First-principles data

Crystal  Symmetry  System  Theory  Result
W2CoPt9  P4/mmm  -  EAM (force field)  modulus of rigidity (Hill average) 48.06 GPa; E_VRH 134.9 GPa; C11 284.0 GPa; C12 220.4 GPa; C13 209.1 GPa; C33 252.9 GPa
Hg2STe  Pmc21  -  Stillinger-Weber (force field)  modulus of rigidity (Hill average) 16.99 GPa; E_VRH 45.94 GPa; Poisson's ratio νH in the Hill approximation 0.352; polycrystalline longitudinal sound velocity 3.048 km/s; polycrystalline shear wave velocity 1.457 km/s; Debye temperature from elastic constants 158.6 K
InGa3Al3Sb7  R3m  -  PET-OMAD-S (machine-learned potential)  modulus of rigidity (Hill average) 25.64 GPa; E_VRH 65.11 GPa; C11 86.16 GPa; C12 30.16 GPa; C13 24.41 GPa; C33 94.34 GPa
Mn2Hf3Si4  C2/m  -  PET-OMat-S (machine-learned potential)  modulus of rigidity (Hill average) 83.15 GPa; E_VRH 213.3 GPa; Poisson's ratio νH in the Hill approximation 0.282; polycrystalline longitudinal sound velocity 5.484 km/s; polycrystalline shear wave velocity 3.020 km/s; Debye temperature from elastic constants 403.4 K
K2AlGaS4  C2  -  DFT-r2SCAN  modulus of rigidity (Hill average) 6.64 GPa; E_VRH 17.63 GPa; Poisson's ratio νH in the Hill approximation 0.329; polycrystalline longitudinal sound velocity 3.547 km/s; polycrystalline shear wave velocity 1.792 km/s
RhPdNi2Sn2  P4mm  -  PET-OMat-S (machine-learned potential)  modulus of rigidity (Hill average) 18.43 GPa; E_VRH 53.04 GPa; C11 163.6 GPa; C12 141.5 GPa; C13 119.5 GPa; C33 215.6 GPa
CdZnSr4Si4O2S12  P-4  -  DFT-PBEsol  modulus of rigidity (Hill average) 18.46 GPa; E_VRH 48.83 GPa; C11 80.92 GPa; C12 36.28 GPa; C13 25.46 GPa
Al2La4O  I4/mmm  -  MACE-MPA-0 (machine-learned potential)  modulus of rigidity (Hill average) 23.91 GPa; E_VRH 61.93 GPa; C11 103.1 GPa; C12 37.32 GPa; C13 30.98 GPa; C33 63.48 GPa
Co4Zr3Ta  Pmmm  -  MACE-MPA-0 (machine-learned potential)  modulus of rigidity (Hill average) 26.33 GPa; E_VRH 74.05 GPa; Poisson's ratio νH in the Hill approximation 0.406; polycrystalline longitudinal sound velocity 4.288 km/s; polycrystalline shear wave velocity 1.702 km/s; Debye temperature from elastic constants 229.0 K
Mg2Cd3Se3TeS  Cm  -  PET-OMat-S (machine-learned potential)  modulus of rigidity (Hill average) 15.85 GPa; E_VRH 42.39 GPa; Poisson's ratio νH in the Hill approximation 0.337; polycrystalline longitudinal sound velocity 3.794 km/s; polycrystalline shear wave velocity 1.882 km/s; Debye temperature from elastic constants 204.6 K
BeZn3SeTe3  Amm2  -  MACE-MPA-0+D3(BJ) (machine-learned potential)  modulus of rigidity (Hill average) 24.44 GPa; E_VRH 64.35 GPa; Poisson's ratio νH in the Hill approximation 0.317; polycrystalline longitudinal sound velocity 4.085 km/s; polycrystalline shear wave velocity 2.117 km/s; Debye temperature from elastic constants 240.0 K
AlInSi2Te6  P312  -  PBEsol+D3  modulus of rigidity (Hill average) 20.16 GPa; E_VRH 50.71 GPa; C11 96.98 GPa; C12 30.14 GPa; C13 14.39 GPa
NiRu7  Fm-3m  -  DFT-r2SCAN  modulus of rigidity (Hill average) 184.0 GPa; E_VRH 463.0 GPa; C11 502.4 GPa; C12 227.3 GPa; C44 223.6 GPa; Poisson's ratio νH in the Hill approximation 0.258
Fe3GaCd2  P4/mmm  -  DFT-PBEsol  modulus of rigidity (Hill average) 42.42 GPa; E_VRH 114.6 GPa; C11 226.8 GPa; C12 50.10 GPa; C13 115.2 GPa; C33 141.9 GPa
Fe2CdO4  Imma  -  DFT-PBEsol  modulus of rigidity (Hill average) 52.53 GPa; E_VRH 142.3 GPa; largest on-site spin moment 3.552 μB; Poisson's ratio νH in the Hill approximation 0.355; polycrystalline longitudinal sound velocity 6.220 km/s; polycrystalline shear wave velocity 2.950 km/s
GaIr7  Fm-3m  -  SevenNet-0 (machine-learned potential)  modulus of rigidity (Hill average) 62.90 GPa; E_VRH 176.3 GPa; C11 353.6 GPa; C12 271.7 GPa; C44 83.89 GPa; Poisson's ratio νH in the Hill approximation 0.402
IrFePt6  P-3m1  -  MACE-MPA-0 (machine-learned potential)  modulus of rigidity (Hill average) 70.92 GPa; E_VRH 194.0 GPa; C11 387.9 GPa; C12 203.5 GPa; C13 165.6 GPa; C33 361.5 GPa
Cd2Mg4STe5  P3m1  -  PET-MAD-S 1.6 (machine-learned potential)  modulus of rigidity (Hill average) 23.14 GPa; E_VRH 60.21 GPa; C11 84.12 GPa; C12 33.90 GPa; C13 32.09 GPa; C33 89.67 GPa
TiSnSe4  P-42c  -  SevenNet-l3i5 (machine-learned potential)  modulus of rigidity (Hill average) 3.32 GPa; E_VRH 9.22 GPa; C11 20.31 GPa; C12 6.55 GPa; C13 13.36 GPa; C33 20.93 GPa
ScPrOS2  P4/nmm  -  MACE-MPA-0 (machine-learned potential)  modulus of rigidity (Hill average) 40.30 GPa; E_VRH 102.7 GPa; C11 140.8 GPa; C12 48.76 GPa; C13 42.68 GPa; C33 132.0 GPa
Bi4Ga2MgSrBa  Cm  -  SevenNet-l3i5 (machine-learned potential)  modulus of rigidity (Hill average) 6.55 GPa; E_VRH 18.21 GPa; Poisson's ratio νH in the Hill approximation 0.390; polycrystalline longitudinal sound velocity 2.268 km/s; polycrystalline shear wave velocity 0.964 km/s; Debye temperature from elastic constants 102.1 K
HfMnIrGe  F-43m  on the lattice of TiMnIrGe  MACE-MPA-0+D3(BJ) (machine-learned potential)  modulus of rigidity (Hill average) 108.2 GPa; E_VRH 288.1 GPa; C11 371.9 GPa; C12 241.5 GPa; C44 151.9 GPa; Poisson's ratio νH in the Hill approximation 0.332
PdRhLa2B2N2  P-4m2  -  PET-OMat-S (machine-learned potential)  modulus of rigidity (Hill average) 61.85 GPa; E_VRH 162.8 GPa; C11 191.5 GPa; C12 124.3 GPa; C13 114.9 GPa; C33 246.4 GPa
Lu6Al2O  Fm-3m  -  MACE-MPA-0 (machine-learned potential)  modulus of rigidity (Hill average) 39.01 GPa; E_VRH 99.08 GPa; C11 107.8 GPa; C12 53.73 GPa; C44 49.90 GPa; Poisson's ratio νH in the Hill approximation 0.270
InYCl6  C2/c  -  PET-MAD-S 1.6+D3(BJ) (machine-learned potential)  modulus of rigidity (Hill average) 7.86 GPa; E_VRH 19.94 GPa; Γ-point frequency of the computational cell's topmost phonon branch 283.5 cm^-1; ΔE relative to the C2 configuration -3.156 meV/atom; Poisson's ratio νH in the Hill approximation 0.269
W3MoPb6O18  R3  -  MACE-MPA-0 (machine-learned potential)  modulus of rigidity (Hill average) 6.22 GPa; E_VRH 17.73 GPa; C11 65.85 GPa; C12 46.23 GPa; C13 23.34 GPa; C33 53.08 GPa
CaMg5AlGa  C2/c  -  PET-MAD-S 1.6 (machine-learned potential)  modulus of rigidity (Hill average) 21.07 GPa; E_VRH 53.44 GPa; Poisson's ratio νH in the Hill approximation 0.268; polycrystalline longitudinal sound velocity 5.419 km/s; polycrystalline shear wave velocity 3.050 km/s; Debye temperature from elastic constants 351.9 K
AuAgTa3  Fmm2  Fmm2 order  PET-OMAD-S (machine-learned potential)  modulus of rigidity (Hill average) 61.54 GPa; E_VRH 165.9 GPa; Γ-point frequency of the computational cell's topmost phonon branch 182.6 cm^-1; ΔE relative to the I4mm configuration -1.675 meV/atom; Poisson's ratio νH in the Hill approximation 0.348; polycrystalline longitudinal sound velocity 4.013 km/s
Co5Cr  Amm2  -  MACE-MPA-0 (machine-learned potential)  modulus of rigidity (Hill average) 99.07 GPa; E_VRH 256.6 GPa; energy per atom referenced to the Cmmm structure -5.46 meV/atom; Poisson's ratio νH in the Hill approximation 0.295; polycrystalline longitudinal sound velocity 6.194 km/s; polycrystalline shear wave velocity 3.339 km/s
Cd3SbCl3  Pm  -  PET-OMat-S (machine-learned potential)  modulus of rigidity (Hill average) 6.64 GPa; E_VRH 17.16 GPa; Poisson's ratio νH in the Hill approximation 0.292; polycrystalline longitudinal sound velocity 2.491 km/s; polycrystalline shear wave velocity 1.350 km/s; Debye temperature from elastic constants 134.8 K
InAg7  Fm-3m  -  SevenNet-0 (machine-learned potential)  modulus of rigidity (Hill average) 14.53 GPa; E_VRH 41.28 GPa; C11 100.0 GPa; C12 79.34 GPa; C44 18.26 GPa; Poisson's ratio νH in the Hill approximation 0.420
AlGa3Te3Se  Cm  -  MACE-MPA-0+D3(BJ) (machine-learned potential)  modulus of rigidity (Hill average) 19.92 GPa; E_VRH 49.93 GPa; Poisson's ratio νH in the Hill approximation 0.253